Computed values

Task: estimate the ωB97M-V//r2SCAN+rVV10 result for an inhibitor layer of trimethoxy(propyl)silane (bound by Si(nPr)(OMe)3 + H* → SiC5H13O2* + CH4O) on amorphous SiO2 with 4.1 OH per nm² (1.45 nm² cell) (remark: r2SCAN+rVV10 missed its lab check on layers' densities and losses; one patch of a glass that a learned potential made; the slab has a lower form; this layer may not form).
Answer: reaction energy per additional molecule on increasing the coverage from 0 to 0.7 nm⁻² -1.00 eV, reaction energy per additional molecule on increasing the coverage from 0.7 to 1.4 nm⁻² -0.89 eV, reaction energy per additional molecule on increasing the coverage from 1.4 to 2.1 nm⁻² -0.60 eV, reaction energy per additional molecule on increasing the coverage from 2.1 to 2.8 nm⁻² -0.67 eV and reaction energy per additional molecule on increasing the coverage from 2.8 to 3.4 nm⁻² 0.85 eV

Q: What does rev-vdW-DF2 give for an ordered monolayer of the alcohol C12H26O (R-OH → RO* + ½ H2, R = dodecyl) on bare Cu(111) (remark: not checked against measurements; a small difference, which magnifies errors)?
A: The reaction energy per additional molecule as coverage goes from 3.64 to 4.55 nm⁻² (negative if favourable) is -1.1 eV and the reaction energy per additional molecule as coverage goes from 4.55 to 5.21 nm⁻² (negative if favourable) is -0.4 eV.

Q: What does r2SCAN+rVV10 on rev-vdW-DF2 geometries give for an ordered monolayer of the alcohol C4H10O (R-OH → RO* + H*, R = butyl, H* on a surface anion) on pristine α-Al2O3(0001) (remark: not checked against measurements; a small difference, which magnifies errors; at one density or more, protons moved, so the layer isn't quite the equation's product; at one density or more, a surface atom has sunk, which raises the work function, and another form may be as low)?
A: The reaction energy per additional molecule as coverage goes from 2.56 to 3.41 nm⁻² (negative if favourable) is -2.0 eV and the reaction energy per additional molecule as coverage goes from 3.41 to 5.11 nm⁻² (negative if favourable) is -1.7 eV.

Q: What does rev-vdW-DF2 give for an ordered monolayer of the phosphonic acid C11H25O3P (R-PO(OH)2 → RPO3H* + ½ H2, R = undecyl) on bare Ru(0001) (remark: not checked against measurements; a small difference, which magnifies errors)?
A: The reaction energy per additional molecule as coverage goes from 3.17 to 3.97 nm⁻² (negative if favourable) is -3.2 eV and the reaction energy per additional molecule as coverage goes from 3.97 to 4.54 nm⁻² (negative if favourable) is -3.4 eV.

Q: What does r2SCAN+rVV10 give for an inhibitor layer of aniline (bound by aniline + OH* → C6H6N* + H2O) on amorphous HfO2 with 6.7 OH/nm² (1.19 nm² supercell) (remark: this method missed its lab check on layers' densities and losses; one patch of a glass that a learned potential made; the full layer is unfavourable at 200 °C and 100 Pa)?
A: The reaction energy per additional molecule on increasing the coverage from 3.3 to 4.2 nm⁻² is 0.74 eV and the reaction energy per additional molecule on increasing the coverage from 4.2 to 5 nm⁻² is 1.35 eV.

Q: What does r2SCAN+rVV10 give for an inhibitor layer of butylsilane (bound by SiH3(nBu) → SiC4H11* + ½ H2) on clean W(110) surface (1.48 nm² supercell) (remark: this method missed its lab check on layers' densities and losses)?
A: The reaction energy per additional molecule on increasing the coverage from 0 to 0.7 nm⁻² is -2.89 eV, the reaction energy per additional molecule on increasing the coverage from 0.7 to 1.3 nm⁻² is -2.98 eV, the reaction energy per additional molecule on increasing the coverage from 1.3 to 2 nm⁻² is -2.98 eV, the reaction energy per additional molecule on increasing the coverage from 2 to 2.7 nm⁻² is -2.86 eV, the reaction energy per additional molecule on increasing the coverage from 2.7 to 3.4 nm⁻² is -3.18 eV and the reaction energy per additional molecule on increasing the coverage from 3.4 to 4 nm⁻² is -3.79 eV.

Q: What does RPBE//r2SCAN+rVV10 give for an inhibitor layer of butanoic acid (bound by nPrCOOH → C4H7O* + O* + ½ H2) on clean Mo(110) surface (1.54 nm² supercell) (remark: r2SCAN+rVV10 missed its lab check on layers' densities and losses; the first product reacted further)?
A: The reaction energy per additional molecule on increasing the coverage from 0 to 0.7 nm⁻² is -2.44 eV, the reaction energy per additional molecule on increasing the coverage from 0.7 to 1.3 nm⁻² is -2.30 eV, the reaction energy per additional molecule on increasing the coverage from 1.3 to 2 nm⁻² is -2.00 eV, the reaction energy per additional molecule on increasing the coverage from 2 to 2.6 nm⁻² is -1.80 eV, the reaction energy per additional molecule on increasing the coverage from 2.6 to 3.3 nm⁻² is -1.03 eV and the reaction energy per additional molecule on increasing the coverage from 3.3 to 3.9 nm⁻² is -0.64 eV.

Q: What does optB88-vdW//r2SCAN+rVV10 give for an inhibitor layer of imidazole (bound by imidazole → C3H3N2* + H*, opening a bond of the surface) on amorphous Si3N4 film surface with NH2 and NH site densities of 4.3 and 4.3 nm⁻², respectively (1.16 nm² supercell) (remark: r2SCAN+rVV10 missed its lab check on layers' densities and losses; one patch of a glass that a learned potential made; sensitive to the site; the slab has a lower form; this layer may not form)?
A: The reaction energy per additional molecule on increasing the coverage from 0 to 0.9 nm⁻² is -1.32 eV.